formula & symmetry & theory & remark & result \\
\hline
IrNi$_{3}$Ge$_{2}$Si$_{2}$ & No. 38 & MS2 & doubtful: it includes the strain energy of another functional's geometry & ΔH$_{f}$ -0.3 eV per atom \\
NbBSe & No. 166 & rev-vdW-DF2 & doubtful: it includes the strain energy of another functional's geometry & ΔH$_{f}$ -0.8 eV per atom \\
AgBC4N4 & P-43m & LDA & - & average electron effective mass 2.95 m0 \\
TaMo$_{2}$ & No. 227 & SCAN & doubtful: it includes the strain energy of another functional's geometry & ΔH$_{f}$ 0.1 eV per atom \\